Simulation summary

Within r2SCAN+rVV10, YAgPo2 (P-42_1m, No. 113) is found to have an average QTAIM atomic volume of Y of 17.0 Å³, an average QTAIM atomic volume of Ag of 24.7 Å³ and an average QTAIM atomic volume of Po of 41.6 Å³.

Within DFT (r2SCAN), HfCu2Zn3 (P6/mmm, No. 191) is found to have an average QTAIM atomic volume of Hf of 15.9 Å³, an average QTAIM atomic volume of Cu of 14.0 Å³ and an average QTAIM atomic volume of Zn of 14.0 Å³.